DFT results

According to HSE06 on r2SCAN+rVV10 geometries, Y-doped ferroelectric ZrO2 (Pca21, 6.25% cation substitution, 1.56% of O sites vacant for charge compensation) with dopants filling adjacent (001) cation planes one after another (Zr30Y2O63 cell at zero stress, coherent polarization reversal along the Pbcm pathway, O ions moving across the cation planes) has a calculated band gap (at the transition state) of 4.5 eV.
According to r2SCAN+rVV10, hexagonal wurtzite Al0.67Sc0.33N having Be on 12.5% of its cation sites and compensating vacancies on 4.17% of its N sites (σ = 0, single SQS configuration, Al26Sc16Be6N46) (remark: the same calculation in HSE06 missed its lab check) has a calculated band gap (counting any defect levels) of 1.8 eV.
According to HSE06 hybrid DFT, Al,F-codoped polar orthorhombic HfO2 (Pca2₁) with Al on 3.12% of cation sites and F on 1.56% of anion sites (σ = 0, single SQS configuration, Hf31AlO63F) (remark: not checked against measurements) has a calculated band gap (counting any defect levels) of 6.1 eV.
At the HSE06 hybrid DFT level, wurtzite Al0.67Sc0.33N with 2.08% of the anions replaced by P (σ = 0, single SQS configuration, Al32Sc16PN47) (remark: this method missed its lab check) shows a calculated band gap (counting any defect levels) of 3.9 eV.
At the HSE06 hybrid DFT level, tetragonal P42/nmc HfO2 with Lu and Ta substituting 6.25% and 6.25% of the cations, respectively (σ = 0, single SQS configuration, Hf28Lu2Ta2O64) (remark: not checked against measurements; the tetragonal cell is distorted, and is tetragonal only on average) shows a calculated band gap (counting any defect levels) of 5.7 eV.
According to r2SCAN+rVV10, an antiparallel bilayer of CdI2-type ZnCl2 on H-MoTe2 in AbA CbA stacking (registry given bottom first, anions in caps, strained to a shared lattice constant a) (remark: not checked against measurements) has a calculated band gap of 1.2 eV.
According to HSE06 on r2SCAN+rVV10 geometries, AlN in the NaCl (B1) structure containing 16.7% yttrium on the metal sites (σ = 0, single SQS configuration, Al40Y8N48) (remark: this method missed its lab check) has a calculated band gap (counting any defect levels) of 3.3 eV.
According to HSE06 on r2SCAN+rVV10 geometries, Cd-doped tetragonal (P42/nmc) HfO2 with Cd on 3.12% of cation sites and compensating vacancies on 1.56% of O sites (σ = 0, single SQS configuration, Hf31CdO63) (remark: not checked against measurements) has a calculated band gap (counting any defect levels) of 5.3 eV.